* complexation of aqueous [NbO(OH)3(H2O)2] by H3PO4 to form [NbO(H2PO4)(OH)2(H2O)2] with loss of H2O, ligand, in any protonation state: phosphate: ωB97M-V/SMD//B3LYP-D4 with no outer waters (remark: not checked against measurements, and ωB97M-V/SMD's mean absolute error on binding constants is 8.1 log units) log10 of the equilibrium constant at 25 °C 6.6, standard Gibbs energy of reaction at 25 °C -37.6 kJ/mol
* tetragonal Ba1 Mg2 Sn2 (space group P4/nmm), cell and coordinates from the r²SCAN meta-GGA: PBEsol mean Fermi velocity 8.18 ×10⁵ m/s
* gaseous CHFBr⁻, singlet, anion of: bromofluoromethyl radical: ωB97X-D3(BJ) Hirshfeld charge on the C atom -0.32 e, Hirshfeld charge on the H atom -0.03 e, Hirshfeld charge on the F atom -0.21 e, Hirshfeld charge on the Br atom -0.44 e
* the gas-phase protolysis TiBr4 + HCl → TiBr3Cl + HBr: transition-state theory with Eckart tunneling on PW6B95-D3(BJ)//ωB97X-D3(BJ) (remark: the same calculation in ωB97M-V missed its lab check on rates) log10 of the rate constant in cm³ molecule⁻¹ s⁻¹ (100 °C, high-pressure limit) -19.9, log10 of the rate constant in cm³ molecule⁻¹ s⁻¹ (200 °C, high-pressure limit) -18.2, log10 of the rate constant in cm³ molecule⁻¹ s⁻¹ (300 °C, high-pressure limit) -17.1, log10 of the rate constant in cm³ molecule⁻¹ s⁻¹ (400 °C, high-pressure limit) -16.2